Calculated properties

Boltzmann equation in r²SCAN+U gives V$_3$ZnO$_8$ [Iba2, no. 45] a κ$_C$/(κ$_P$ + κ$_C$) at T = 300 K (r2SCAN+U phonon BTE) of 32.87 % and a mean phonon Γ/ω (r2SCAN+U, 300 K) of 2.8 %.
Boltzmann equation in r²SCAN+U predicts that brannerite-type V$_2$CoO$_6$ has a κ$_C$/(κ$_P$ + κ$_C$) at T = 300 K (r2SCAN+U phonon BTE) of 9.94 % and an average phonon linewidth-to-frequency ratio at 300 K from the Boltzmann transport equation with r2SCAN+U of 3.53 %.
Boltzmann equation in r²SCAN+U+rVV10 gives MnVO4 [Imma] a κ$_C$/(κ$_P$ + κ$_C$) at T = 300 K (r2SCAN+U phonon BTE) of 3.19 % and an average phonon linewidth-to-frequency ratio at 300 K from the Boltzmann transport equation with r2SCAN+U of 1.59 %.
Boltzmann equation in r²SCAN+U predicts that Cu$_2$Sr$_4$O$_7$ [P2$_1$/c, no. 14] has a κ$_C$/(κ$_P$ + κ$_C$) at T = 300 K (r2SCAN+U phonon BTE) of 10.40 %, a lattice thermal conductivity anisotropy κ$_{max}$/κ$_{min}$ at 300 K (r2SCAN+U, BTE) of 1.34, a smallest principal value of the lattice thermal conductivity tensor at 300 K from the Boltzmann transport equation with r²SCAN+U of 3.31 W m⁻¹ K⁻¹, a mean phonon Γ/ω (r2SCAN+U, 300 K) of 2.9 % and an average lattice thermal conductivity at 300 K (r2SCAN+U) of 3.77 W m⁻¹ K⁻¹.
Boltzmann equation in r²SCAN+U gives NiBi$_2$O$_6$ [P4$_2$/mnm, no. 136] a κ$_C$/(κ$_P$ + κ$_C$) at T = 300 K (r2SCAN+U phonon BTE) of 2.55 % and a mean phonon Γ/ω (r2SCAN+U, 300 K) of 1.3 %.
Boltzmann equation in r²SCAN+U predicts that ScMoO2 [C2/c] has a κ$_C$/(κ$_P$ + κ$_C$) at T = 300 K (r2SCAN+U phonon BTE) of 1.00 % and an average phonon linewidth-to-frequency ratio at 300 K from the Boltzmann transport equation with r2SCAN+U of 1.00 %.
Boltzmann equation in r²SCAN+U predicts that V$_4$MgO$_{10}$ [P-1, no. 2] has a κ$_C$/(κ$_P$ + κ$_C$) at T = 300 K (r2SCAN+U phonon BTE) of 4.87 % and an average phonon linewidth-to-frequency ratio at 300 K from the Boltzmann transport equation with r2SCAN+U of 1.81 %.
Boltzmann equation in r²SCAN+U gives ZnMnFe4O8 [F-43m] a κ$_C$/(κ$_P$ + κ$_C$) at T = 300 K (r2SCAN+U phonon BTE) of 2.84 % and an average phonon linewidth-to-frequency ratio at 300 K from the Boltzmann transport equation with r2SCAN+U of 1.85 %.
Boltzmann equation in r²SCAN+U gives Zn$_2$Ge$_3$O$_8$ [P6$_3$mc, no. 186] a κ$_C$/(κ$_P$ + κ$_C$) at T = 300 K (r2SCAN+U phonon BTE) of 3.97 %, a lattice thermal conductivity anisotropy κ$_{max}$/κ$_{min}$ at 300 K (r2SCAN+U, BTE) of 1.55, a smallest principal value of the lattice thermal conductivity tensor at 300 K from the Boltzmann transport equation with r²SCAN+U of 7.99 W m⁻¹ K⁻¹, an average phonon linewidth-to-frequency ratio at 300 K from the Boltzmann transport equation with r2SCAN+U of 1.49 % and an average lattice thermal conductivity at 300 K (r2SCAN+U) of 10.9 W m⁻¹ K⁻¹.
Boltzmann equation in r²SCAN+U predicts that Ba3SrY8Cu4O20 [Pm] has a κ$_C$/(κ$_P$ + κ$_C$) at T = 300 K (r2SCAN+U phonon BTE) of 40.58 % and a mean phonon Γ/ω (r2SCAN+U, 300 K) of 4.3 %.
Boltzmann equation in r²SCAN+U predicts that FeVMoO7 [P-1] has a κ$_C$/(κ$_P$ + κ$_C$) at T = 300 K (r2SCAN+U phonon BTE) of 36.00 % and an average phonon linewidth-to-frequency ratio at 300 K from the Boltzmann transport equation with r2SCAN+U of 5.80 %.
Boltzmann equation in r²SCAN+U gives Ba$_2$CoSe$_3$O$_9$ [P-1, no. 2] a κ$_C$/(κ$_P$ + κ$_C$) at T = 300 K (r2SCAN+U phonon BTE) of 29.87 % and a mean phonon Γ/ω (r2SCAN+U, 300 K) of 5.0 %.
Boltzmann equation in r²SCAN+U predicts that FeIrO4 [I41md] has a κ$_C$/(κ$_P$ + κ$_C$) at T = 300 K (r2SCAN+U phonon BTE) of 1.77 % and an average phonon linewidth-to-frequency ratio at 300 K from the Boltzmann transport equation with r2SCAN+U of 1.10 %.
Boltzmann equation in r²SCAN+U gives TiFe$_3$Bi$_3$BaO$_{12}$ [R3, no. 146] a κ$_C$/(κ$_P$ + κ$_C$) at T = 300 K (r2SCAN+U phonon BTE) of 32.49 % and an average phonon linewidth-to-frequency ratio at 300 K from the Boltzmann transport equation with r2SCAN+U of 4.78 %.
Boltzmann equation in r²SCAN+U gives MnO$_2$ [I4/m, no. 87] a κ$_C$/(κ$_P$ + κ$_C$) at T = 300 K (r2SCAN+U phonon BTE) of 0.37 % and an average phonon linewidth-to-frequency ratio at 300 K from the Boltzmann transport equation with r2SCAN+U of 0.43 %.
Boltzmann equation in r²SCAN+U predicts that Na2MnO3 [C2/m] has a κ$_C$/(κ$_P$ + κ$_C$) at T = 300 K (r2SCAN+U phonon BTE) of 4.65 % and an average phonon linewidth-to-frequency ratio at 300 K from the Boltzmann transport equation with r2SCAN+U of 1.17 %.
Boltzmann equation in r²SCAN+U predicts that FeMnO$_3$ [Ibca, no. 73] has a κ$_C$/(κ$_P$ + κ$_C$) at T = 300 K (r2SCAN+U phonon BTE) of 9.74 % and an average phonon linewidth-to-frequency ratio at 300 K from the Boltzmann transport equation with r2SCAN+U of 2.16 %.
Boltzmann equation in r²SCAN+U gives VO$_2$(M1) [P2$_1$/c, no. 14] a κ$_C$/(κ$_P$ + κ$_C$) at T = 300 K (r2SCAN+U phonon BTE) of 19.00 % and an average phonon linewidth-to-frequency ratio at 300 K from the Boltzmann transport equation with r2SCAN+U of 4.30 %.
Boltzmann equation in r²SCAN+U predicts that PbCr2TeO8 [Cmmm] has a κ$_C$/(κ$_P$ + κ$_C$) at T = 300 K (r2SCAN+U phonon BTE) of 1.00 % and an average phonon linewidth-to-frequency ratio at 300 K from the Boltzmann transport equation with r2SCAN+U of 0.90 %.
Boltzmann equation in r²SCAN+U predicts that Ni$_4$ZnO$_5$ [C2/m, no. 12] has a κ$_C$/(κ$_P$ + κ$_C$) at T = 300 K (r2SCAN+U phonon BTE) of 3.20 % and an average phonon linewidth-to-frequency ratio at 300 K from the Boltzmann transport equation with r2SCAN+U of 2.12 %.
Boltzmann equation in r²SCAN+U predicts that MoTaCa$_2$O$_6$ [P2$_1$/m, no. 11] has a κ$_C$/(κ$_P$ + κ$_C$) at T = 300 K (r2SCAN+U phonon BTE) of 9.40 % and an average phonon linewidth-to-frequency ratio at 300 K from the Boltzmann transport equation with r2SCAN+U of 1.84 %.
Boltzmann equation in r²SCAN+U gives Fe$_3$MnCa$_4$O$_{10}$ [P2$_1$/c, no. 14] a κ$_C$/(κ$_P$ + κ$_C$) at T = 300 K (r2SCAN+U phonon BTE) of 20.20 % and an average phonon linewidth-to-frequency ratio at 300 K from the Boltzmann transport equation with r2SCAN+U of 2.87 %.
Boltzmann equation in r²SCAN+U gives Li3Al2CrO6 [C2/m] a κ$_C$/(κ$_P$ + κ$_C$) at T = 300 K (r2SCAN+U phonon BTE) of 5.70 % and an average phonon linewidth-to-frequency ratio at 300 K from the Boltzmann transport equation with r2SCAN+U of 1.64 %.
Boltzmann equation in r²SCAN+U gives MnCuO$_2$ [C2/m, no. 12] a κ$_C$/(κ$_P$ + κ$_C$) at T = 300 K (r2SCAN+U phonon BTE) of 1.00 % and a mean phonon Γ/ω (r2SCAN+U, 300 K) of 1.9 %.
Boltzmann equation in r²SCAN+U gives Al$_2$FeO$_4$ [I4$_1$/amd, no. 141] a κ$_C$/(κ$_P$ + κ$_C$) at T = 300 K (r2SCAN+U phonon BTE) of 4.00 % and an average phonon linewidth-to-frequency ratio at 300 K from the Boltzmann transport equation with r2SCAN+U of 1.30 %.
Boltzmann equation in r²SCAN+U predicts that alpha-quartz BeF$_2$ [P3$_1$21, no. 152] has a κ$_C$/(κ$_P$ + κ$_C$) at T = 300 K (r2SCAN+U phonon BTE) of 16.00 %, a lattice thermal conductivity anisotropy κ$_{max}$/κ$_{min}$ at 300 K (r2SCAN+U, BTE) of 1.51, a smallest principal value of the lattice thermal conductivity tensor at 300 K from the Boltzmann transport equation with r²SCAN+U of 2.36 W m⁻¹ K⁻¹, an average phonon linewidth-to-frequency ratio at 300 K from the Boltzmann transport equation with r2SCAN+U of 4.00 % and an average lattice thermal conductivity at 300 K (r2SCAN+U) of 2.77 W m⁻¹ K⁻¹.
Boltzmann equation in r²SCAN+U gives GeVO4 [I41md] a κ$_C$/(κ$_P$ + κ$_C$) at T = 300 K (r2SCAN+U phonon BTE) of 3.48 % and a mean phonon Γ/ω (r2SCAN+U, 300 K) of 1.5 %.
Boltzmann equation in r²SCAN+U predicts that VMnLiO$_4$ [Cmcm, no. 63] has a κ$_C$/(κ$_P$ + κ$_C$) at T = 300 K (r2SCAN+U phonon BTE) of 6.80 % and a mean phonon Γ/ω (r2SCAN+U, 300 K) of 4.2 %.
Boltzmann equation in r²SCAN+U gives Ba2MnO3 [C2/c] a κ$_C$/(κ$_P$ + κ$_C$) at T = 300 K (r2SCAN+U phonon BTE) of 19.00 % and a mean phonon Γ/ω (r2SCAN+U, 300 K) of 3.9 %.
Boltzmann equation in r²SCAN+U predicts that FeGd$_3$O$_6$ [Cmc2$_1$, no. 36] has a κ$_C$/(κ$_P$ + κ$_C$) at T = 300 K (r2SCAN+U phonon BTE) of 8.00 % and a mean phonon Γ/ω (r2SCAN+U, 300 K) of 2.1 %.
Boltzmann equation in r²SCAN+U gives Nb$_2$Ti$_3$Co$_3$Li$_4$O$_{16}$ [Cm, no. 8] a κ$_C$/(κ$_P$ + κ$_C$) at T = 300 K (r2SCAN+U phonon BTE) of 23.00 % and an average phonon linewidth-to-frequency ratio at 300 K from the Boltzmann transport equation with r2SCAN+U of 3.90 %.
Boltzmann equation in r²SCAN+U predicts that VCu$_3$O$_6$ [Cmc2$_1$, no. 36] has a κ$_C$/(κ$_P$ + κ$_C$) at T = 300 K (r2SCAN+U phonon BTE) of 33.00 % and a mean phonon Γ/ω (r2SCAN+U, 300 K) of 7.0 %.